Calculated properties

Q: What does mBEEF give for Y5Ge6 (space group Cmmm, no. 65) (remark: doubtful: it includes the strain energy of another functional's geometry)?
A: The enthalpy of formation is -0.83 eV atom⁻¹.

Q: What does r2SCAN+D3(BJ) give for ZrTeS2 (space group Pm, no. 6)?
A: The enthalpy of formation is -1.20 eV atom⁻¹.

Task: estimate the PBEsol result for Sn2KSe2S2 (space group P1, no. 1).
Answer: enthalpy of formation -0.60 eV atom⁻¹

Q: What does r2SCAN+SOC give for MoSi2-type PdTi2 (remark: doubtful: it includes the strain energy of another functional's geometry)?
A: The enthalpy of formation is -0.47 eV atom⁻¹.

Q: What does LDA give for Sn3FeLa (space group I4mm, no. 107) (remark: doubtful: it includes the strain energy of another functional's geometry)?
A: The enthalpy of formation is -0.36 eV atom⁻¹.

Q: What does LDA give for CoHfGe (space group Pnma, no. 62) (remark: doubtful: it includes the strain energy of another functional's geometry)?
A: The enthalpy of formation is -0.75 eV atom⁻¹.

Task: estimate the r2SCAN+D3(BJ) result for Zr2Se3Te (space group Cc, no. 9) (remark: doubtful: it includes the strain energy of another functional's geometry).
Answer: enthalpy of formation -1.43 eV atom⁻¹

Task: estimate the r2SCAN+rVV10 result for Sc4S (space group R-3m, no. 166).
Answer: enthalpy of formation -0.83 eV atom⁻¹

Task: estimate the OFR2 result for YLuO3 (space group Pnma) (remark: doubtful: it includes the strain energy of another functional's geometry).
Answer: enthalpy of formation -3.61 eV atom⁻¹

Q: What does HSE06 give for Ba3PbO5 (space group P-43m)?
A: The enthalpy of formation is -2.08 eV atom⁻¹.

Task: estimate the MS2 result for CuAlSSe (space group Cc) (remark: doubtful: it includes the strain energy of another functional's geometry).
Answer: enthalpy of formation -0.75 eV atom⁻¹

Q: What does PBEsol give for Rh8Ti (space group I4/mmm, no. 139)?
A: The enthalpy of formation is -0.26 eV atom⁻¹.

Q: What does RPA@PBEsol give for Ni5Fe3 (space group Cmmm, no. 65) (remark: doubtful: it includes the strain energy of another functional's geometry)?
A: The enthalpy of formation is -0.08 eV atom⁻¹.

Task: estimate the PBEsol result for Cd4Ni16Lu3Y (space group P-43m, no. 215).
Answer: enthalpy of formation -0.37 eV atom⁻¹

Task: estimate the PET-OMat-S (machine-learned potential) result for AlZnZr2 (space group I4/mmm, no. 139).
Answer: enthalpy of formation -0.35 eV atom⁻¹

Task: estimate the PBEsol result for TiLi2KCsSe4 (space group P2, no. 3).
Answer: enthalpy of formation -1.27 eV atom⁻¹